Relaxed structures from a DFT study of a free-standing 1.52 nm diameter [111] nanowire of Ir (Fm-3m); 85 atoms per repeat

They can include metastable forms, forms that only their symmetry keeps from distorting, and reference structures, such as a clean host or a free molecule. Many lattices were held, and may come from another functional.

A wire (85 Ir atoms), relaxed in PBEsol:
85
Lattice="6.6725 0 0 0 25.4 0 0 -12.7 21.9971" pbc="T F F"
Ir 0.128 4.043 4.42
Ir 2.262 5.553 4.402
Ir 4.41 7.147 4.402
Ir 6.544 8.657 4.42
Ir 0 6.35 5.521
Ir 4.476 4.754 5.56
Ir 2.196 7.946 5.56
Ir 0.128 1.807 5.711
Ir 2.309 3.263 5.651
Ir 4.364 9.437 5.651
Ir 6.544 10.893 5.711
Ir 4.476 2.438 6.897
Ir 2.196 10.262 6.897
Ir 2.262 1.035 7.01
Ir 6.671 4.027 6.976
Ir 2.233 5.598 6.984
Ir 4.44 7.102 6.984
Ir 0.001 8.672 6.976
Ir 4.41 11.665 7.01
Ir 0 1.606 8.26
Ir 2.233 3.249 8.34
Ir 4.47 4.809 8.329
Ir 0 6.35 8.278
Ir 2.203 7.891 8.329
Ir 4.44 9.451 8.34
Ir 0 11.094 8.26
Ir 4.41 0.239 8.39
Ir 2.262 12.461 8.39
Ir 4.44 2.497 9.642
Ir 0 3.994 9.639
Ir 2.222 5.558 9.626
Ir 4.451 7.142 9.626
Ir 0 8.706 9.639
Ir 2.233 10.203 9.642
Ir 6.544 -0.501 9.708
Ir 2.196 0.842 9.661
Ir 4.476 11.858 9.661
Ir 0.128 13.201 9.708
Ir 4.364 0.175 10.999
Ir 0.001 1.705 10.999
Ir 2.203 3.267 10.999
Ir 4.451 4.765 10.999
Ir 0 6.35 10.999
Ir 2.222 7.935 10.999
Ir 4.47 9.433 10.999
Ir 6.671 10.995 10.999
Ir 2.309 12.525 10.999
Ir 6.544 -0.501 12.289
Ir 2.196 0.842 12.336
Ir 4.476 11.858 12.336
Ir 0.128 13.201 12.289
Ir 4.44 2.497 12.355
Ir 0 3.994 12.359
Ir 2.222 5.558 12.371
Ir 4.451 7.142 12.371
Ir 0 8.706 12.359
Ir 2.233 10.203 12.355
Ir 4.41 0.239 13.607
Ir 2.262 12.461 13.607
Ir 0 1.606 13.738
Ir 2.233 3.249 13.657
Ir 4.47 4.809 13.668
Ir 0 6.35 13.719
Ir 2.203 7.891 13.668
Ir 4.44 9.451 13.657
Ir 0 11.094 13.738
Ir 2.262 1.035 14.987
Ir 6.671 4.028 15.021
Ir 2.233 5.598 15.014
Ir 4.44 7.102 15.014
Ir 0.001 8.672 15.021
Ir 4.41 11.665 14.987
Ir 4.476 2.438 15.1
Ir 2.196 10.262 15.1
Ir 0.128 1.807 16.286
Ir 2.309 3.263 16.346
Ir 4.364 9.437 16.346
Ir 6.544 10.893 16.286
Ir 4.476 4.754 16.437
Ir 2.196 7.946 16.437
Ir 0 6.35 16.476
Ir 0.128 4.043 17.577
Ir 2.262 5.553 17.595
Ir 4.41 7.147 17.595
Ir 6.544 8.657 17.577

A wire (85 Ir atoms), relaxed in r2SCAN:
85
Lattice="6.6725 0 0 0 25.4 0 0 -12.7 21.9971" pbc="T F F"
Ir 0.121 4.025 4.385
Ir 2.261 5.543 4.364
Ir 4.411 7.157 4.364
Ir 6.552 8.675 4.385
Ir 4.473 4.744 5.524
Ir 0 6.35 5.47
Ir 2.2 7.956 5.524
Ir 2.313 3.243 5.617
Ir 4.36 9.457 5.617
Ir 0.121 1.785 5.678
Ir 6.552 10.915 5.678
Ir 4.473 2.412 6.87
Ir 2.2 10.288 6.87
Ir 2.261 1.008 6.982
Ir 6.667 4.013 6.951
Ir 2.232 5.594 6.959
Ir 4.44 7.106 6.959
Ir 0.006 8.687 6.951
Ir 4.411 11.693 6.982
Ir 0 1.562 8.234
Ir 0 11.138 8.234
Ir 2.232 3.23 8.324
Ir 4.474 4.803 8.32
Ir 0 6.35 8.258
Ir 2.198 7.897 8.32
Ir 4.44 9.47 8.324
Ir 4.411 0.201 8.38
Ir 2.261 12.499 8.38
Ir 4.44 2.474 9.633
Ir 0 3.977 9.628
Ir 2.221 5.55 9.614
Ir 4.452 7.15 9.614
Ir 0 8.723 9.628
Ir 2.232 10.226 9.633
Ir 6.552 -0.54 9.706
Ir 2.2 0.806 9.653
Ir 4.473 11.894 9.653
Ir 0.121 13.24 9.706
Ir 4.36 0.136 10.999
Ir 0.006 1.676 10.999
Ir 2.198 3.257 10.999
Ir 4.452 4.751 10.999
Ir 0 6.35 10.999
Ir 2.221 7.949 10.999
Ir 4.474 9.443 10.999
Ir 6.667 11.024 10.999
Ir 2.313 12.564 10.999
Ir 6.552 -0.54 12.291
Ir 2.2 0.806 12.345
Ir 4.473 11.894 12.345
Ir 0.121 13.24 12.291
Ir 4.44 2.474 12.364
Ir 0 3.977 12.369
Ir 2.221 5.55 12.383
Ir 4.452 7.15 12.383
Ir 0 8.723 12.369
Ir 2.232 10.226 12.364
Ir 4.411 0.201 13.617
Ir 2.261 12.499 13.617
Ir 2.232 3.23 13.673
Ir 4.474 4.803 13.677
Ir 0 6.35 13.739
Ir 2.198 7.897 13.677
Ir 4.44 9.47 13.673
Ir 0 1.562 13.763
Ir 0 11.138 13.763
Ir 2.261 1.008 15.015
Ir 6.667 4.013 15.046
Ir 2.232 5.594 15.038
Ir 4.44 7.106 15.038
Ir 0.006 8.687 15.046
Ir 4.411 11.693 15.015
Ir 4.473 2.412 15.127
Ir 2.2 10.288 15.127
Ir 0.121 1.785 16.319
Ir 6.552 10.915 16.319
Ir 2.313 3.243 16.38
Ir 4.36 9.457 16.38
Ir 4.473 4.744 16.473
Ir 0 6.35 16.527
Ir 2.2 7.956 16.473
Ir 0.121 4.025 17.612
Ir 2.261 5.543 17.633
Ir 4.411 7.157 17.633
Ir 6.552 8.675 17.612
